First-principles data

Q: What does LDA give for B1 calcia?
A: The mean electronic relative permittivity is 3.880, the long-wavelength refractive index (mean over directions) is 1.970 and the birefringence (extraordinary less ordinary index) is 0.000.
In the lab, it shows an electronic permittivity of 3.28 (square of refractive index) and a refractive index of 1.83 (at 589.3 nm, 293 K).

Q: What does r2SCAN give for monoclinic Ba3Ca3SeS5 (Cm)?
A: The mean electronic relative permittivity is 4.649 and the long-wavelength refractive index (mean over directions) is 2.156.

Task: estimate the LDA result for tetragonal C3A (I4/mmm).
Answer: mean electronic relative permittivity 3.675, long-wavelength refractive index (mean over directions) 1.917 and birefringence (extraordinary less ordinary index) 0.033
As measured, Ca3Al2O6 (Pa-3) has a refractive index of 1.71 (at 589 nm, 298 K).

Q: What does r2SCAN+D3(BJ) give for orthorhombic RbNaLiH3 (Imm2)?
A: The mean electronic relative permittivity is 2.940 and the long-wavelength refractive index (mean over directions) is 1.715.

Q: What does r2SCAN give for trigonal CsPbTlCl6 (P312) (-1% biaxial strain in the (11-20) plane)?
A: The mean electronic relative permittivity is 2.861 and the long-wavelength refractive index (mean over directions) is 1.691.

Q: What does PBEsol give for trigonal BaCu2Te2 (P-3m1) (remark: doubtful)?
A: The mean electronic relative permittivity is 12.68 and the long-wavelength refractive index (mean over directions) is 3.561.

Task: estimate the PBEsol result for monoclinic ordered Cs0.2Na0.8H (C2/m).
Answer: mean electronic relative permittivity 3.251 and long-wavelength refractive index (mean over directions) 1.803

Q: What does PBEsol give for Rb2ZrClI2Br3 (Fmm2)?
A: The mean electronic relative permittivity is 3.858 and the long-wavelength refractive index (mean over directions) is 1.964.

Q: What does PBEsol give for CaZn3S2Se2 (Amm2) (remark: doubtful)?
A: The mean electronic relative permittivity is 6.648 and the long-wavelength refractive index (mean over directions) is 2.578.

Q: What does PBEsol give for trigonal SrBe2P2 (P-3m1) (remark: doubtful)?
A: The mean electronic relative permittivity is 10.20 and the long-wavelength refractive index (mean over directions) is 3.194.

Task: estimate the PBEsol result for orthorhombic Mg2Cd3SSe4 (Imm2) (remark: doubtful).
Answer: mean electronic relative permittivity 6.056 and long-wavelength refractive index (mean over directions) 2.461

Task: estimate the r2SCAN result for rhombohedral ordered Ba0.5Sr0.5I2 (R-3m).
Answer: mean electronic relative permittivity 3.574, long-wavelength refractive index (mean over directions) 1.890 and birefringence (extraordinary less ordinary index) 0.000

Task: estimate the PBEsol result for tetragonal K2Ca2BiAs (P4mm) (+0.75% biaxial strain in the (001) plane) (remark: doubtful).
Answer: mean electronic relative permittivity 6.641 and long-wavelength refractive index (mean over directions) 2.577

Task: estimate the PBEsol result for rhombohedral ordered Ba0.5Sr0.5Cl2 (R-3m).
Answer: mean electronic relative permittivity 3.034, long-wavelength refractive index (mean over directions) 1.742 and birefringence (extraordinary less ordinary index) 0.001

Task: estimate the PBEsol result for monoclinic GaScAl2N4 (Cm).
Answer: mean electronic relative permittivity 7.195 and long-wavelength refractive index (mean over directions) 2.682

Q: What does PBEsol give for Mg2Cd4S3Se3 (P3m1) (at 3 GPa) (remark: doubtful)?
A: The mean electronic relative permittivity is 5.934 and the long-wavelength refractive index (mean over directions) is 2.436.

Task: estimate the PBEsol result for trigonal CsYHgBr6 (P312) (at 1 GPa).
Answer: mean electronic relative permittivity 3.680, long-wavelength refractive index (mean over directions) 1.918 and birefringence (extraordinary less ordinary index) -0.144

Q: What does r2SCAN+D3(BJ)-ATM give for rhombohedral Ga3BP4 (R3m) (+1% uniaxial strain along [0001]) (remark: doubtful)?
A: The mean electronic relative permittivity is 9.609 and the long-wavelength refractive index (mean over directions) is 3.100.

Task: estimate the LDA result for tetragonal Ba2HFBr2 (P-4m2).
Answer: mean electronic relative permittivity 3.707, long-wavelength refractive index (mean over directions) 1.925 and birefringence (extraordinary less ordinary index) -0.005

Q: What does AM05 give for tetragonal CaGa2SiN4 (I-42m) (at 6 GPa)?
A: The mean electronic relative permittivity is 5.755, the long-wavelength refractive index (mean over directions) is 2.399 and the birefringence (extraordinary less ordinary index) is -0.055.

Task: estimate the PBEsol result for monoclinic InGaSTe (Pm) (+2% biaxial strain in the (001) plane) (remark: doubtful).
Answer: mean electronic relative permittivity 13.40 and long-wavelength refractive index (mean over directions) 3.661

Task: estimate the r2SCAN result for rhombohedral lanthanum yttriate (R-3).
Answer: mean electronic relative permittivity 4.057, long-wavelength refractive index (mean over directions) 2.014 and birefringence (extraordinary less ordinary index) -0.045

Q: What does r2SCAN+D3(BJ)-ATM give for MgCd3Se3S (R3m)?
A: The mean electronic relative permittivity is 5.554 and the long-wavelength refractive index (mean over directions) is 2.357.

Q: What does PBEsol give for KRbH2I4 (I422)?
A: The mean electronic relative permittivity is 3.568, the long-wavelength refractive index (mean over directions) is 1.889 and the birefringence (extraordinary less ordinary index) is -0.295.